First-principles data

Task: estimate the PET-OMat-S (machine-learned potential) result for NiTiGe [Pnma, no. 62].
Answer: heat of formation -0.66 eV atom⁻¹

Q: What does hybrid DFT (HSE06) give for ZnAsP [R3m] (remark: doubtful: it includes the strain energy of another functional's geometry)?
A: The heat of formation is 0.22 eV atom⁻¹.

Q: What does rev-vdW-DF2 give for GeSeS [Pc, no. 7] ((1,1) superlattice)?
A: The heat of formation is -0.30 eV atom⁻¹.

Task: estimate the r²SCAN+D3(BJ) result for Pt3Pd3Nb2 [Pmmm, no. 47] ((1,1) superlattice).
Answer: heat of formation -0.61 eV atom⁻¹